Simulation summary

Si(CH3)3/Ni(111); rev-vdW-DF2; d(Si_ads–Ni_surf), shortest 2.53 Å; C-Si bond length of the adsorbed species 1.91 Å
diamond cubic Si, B-Cr pair (B_Si–Cr_i), charge +1, spin 2, about Cs symmetry, nucleus: Si with 4 Si at 2.35 to 2.45 Å and 1 Cr at 2.50 Å, 2.5 Å from the atom with the most spin; PBEsol on HSE06 geometries (remark: the isotropic part lacks core polarization); isotropic part of the ²⁹Si hyperfine tensor 3.79 MHz; ²⁹Si anisotropic hyperfine parameter b (with A∥ = a + 2b) 1.50 MHz
glassy Al3O3N, one He atom, at the minimum-energy site of one simulation cell, centre 2.54 Å from the closest atom of the guest-free glass, closest contact He···O = 2.57 Å; r2SCAN+rVV10 (remark: not checked against measurements; a learned potential made the glass); solution energy (relative to the free gas, negative if bound) 0.10 eV; ZPE correction to the solution energy 0.04 eV
clean (110)-oriented RuAl surface, Si atom (bonded to 2 H and 2 I) of intact adsorbed SiH2I2, areal coverage of 1.00 per square nanometer; r2SCAN+rVV10 (remark: at best metastable, as a reacted form is lower); d(Si–H) 1.48 Å; d(Si–I) 2.48 Å; z coordinate relative to the highest non-hydrogen atom of the slab without adsorbate 3.7 Å
pristine Mo(110), Mo(CO)6 adsorbed on a full inhibitor layer of bis(dimethylamino)dimethylsilane (bound by SiMe2(NMe2)2 → SiC6H17N2* + ½ H2; 2.0 per nm²), less one molecule per cell,, at a gas pressure of 10 Pa, in a 1.54 nm² simulation cell; transition-state theory on rev-vdW-DF2//r2SCAN+rVV10 (remark: not checked against measurements; with estimated vibrations); common logarithm of the fraction of sites occupied by the intact molecule at equilibrium at 250 °C, disregarding reactions -10.5
SiHI* dissociation into SiH* and I* on the Si-terminated C49-TiSi2(021) surface (a < c < b); rev-vdW-DF2; length of the breaking Si-I bond in the transition state 3.54 Å; magnitude of the TS imaginary frequency with the slab atoms held fixed 46 cm^-1; transition-state net Bader charge of the adsorbate -0.47 e; ΔZPE‡ (forward) -0.03 eV
amorphous mixed oxide of indium, gallium and zinc in the atomic proportions 1:1:4, O atom (bonded to 1 In, 1 Ga and 1 Zn; to 1 In, 1 Ga and 2 Zn without the defect; 3.77 Å from the defect) at interstitial H (charge +1; as a hydroxyl; nearest metals Ga at 2.4 Å, Zn at 2.6 Å, In at 2.6 Å, Ga at 3.1 Å and Ga at 3.5 Å); r2SCAN (remark: such values missed their lab check; a learned potential made the glass; the sign means little, as η is near 1); ¹⁷O NMR quadrupolar coupling parameter C_Q 3.23 MHz; asymmetry ηQ of the quadrupole coupling tensor 0.97
pristine W(110), reaction C4H11OSi* → CH3* + C3H8OSi* at a full inhibitor layer of methoxytrimethylsilane (bound by SiMe3(OMe) → SiC4H11O* + ½ H2; 2.7 per nm²), lateral cell area: 1.48 nm²; RPBE//r2SCAN+rVV10 (remark: r2SCAN+rVV10 missed its lab check on layers' densities and losses; other bonds change too; some of the layer's molecules broke further as it was packed); barrier height 1.30 eV